Task: estimate the r2SCAN result for Sc8C2N2Se3S (C2/m).
Answer: D(E) averaged from about 0.4 eV below to about 0.4 eV above EF 0.276 states/eV per atom